Computed values

crystal, case, functional, remark, result
gas-phase reaction e + Co(CO)₂(NO)(PH₃) → PH₃⁺ + Co(CO)₂(NO) + 2e, -, r2SCAN-D4//ωB97X-D3(BJ), not checked against measurements, thermodynamic threshold energy at 0 K 11.26 eV
gas-phase reaction Y(OEt)3 + NH3 → Y(NH2)(OEt)2 + EtOH, -, transition-state theory on r2SCAN-D4//PBE0-D3(BJ), not checked against measurements; the saddle lies below the separated products; the reactants first form a complex; the barrier from the reactants' complex may be much higher, log10 of the effective first-order rate constant in s⁻¹ for 100 Pa of coreactant at 200 °C -1.0; log10 of the effective first-order rate constant in s⁻¹ for 100 Pa of coreactant at 300 °C 0.6; log10 of the effective first-order rate constant in s⁻¹ for 100 Pa of coreactant at 400 °C 1.7
F interstitial in amorphous In-Ga-Zn-O (In:Ga:Zn = 1:3:2), "charge -1, as a fluoride ion, with F bonded to Ga at 2.01 Å, Zn at 2.10 Å", r2SCAN, a learned potential made the glass, "maximum harmonic wavenumber ν̃_max of the defect atoms, host held fixed 364 cm⁻¹; net atomic charge of that F from Bader analysis -0.81 e"
reaction CH* → C* + H* on Si-terminated MnP-type RhSi(011) (axes b < a < c), -, RPBE//rev-vdW-DF2, not checked against measurements, reaction energy with each species adsorbed separately 0.62 eV